Computed values

compound; symmetry; case; theory; result
AuCo2Ti; P4/mmm; Au-197 Moessbauer spectrometry; r²SCAN; "ΔEQ(Au) -0.04 mm/s; zz component of the Au electric-field-gradient tensor in its principal axis system -0.41 ×10²¹ V/m²; EFG asymmetry parameter η at the Au site 0.00"
Au2CoF8; C2/m; Au-197 Moessbauer spectrometry; r2SCAN+rVV10; "ΔEQ(Au) -2.62 mm/s; zz component of the Au electric-field-gradient tensor in its principal axis system -24.3 ×10²¹ V/m²; EFG asymmetry parameter η at the Au site 0.31"
AuRhMg4La2; Amm2; Au-197 Moessbauer spectrometry; r²SCAN; "ΔEQ(Au) 3.08 mm/s; zz component of the Au electric-field-gradient tensor in its principal axis system 28.7 ×10²¹ V/m²; EFG asymmetry parameter η at the Au site 0.23"
ZnIrSc3; Cmcm; Ir-193 Moessbauer spectrometry; r²SCAN; "ΔEQ(Ir) 0.37 mm/s; zz component of the Ir electric-field-gradient tensor in its principal axis system 2.23 ×10²¹ V/m²; EFG asymmetry parameter η at the Ir site 0.71"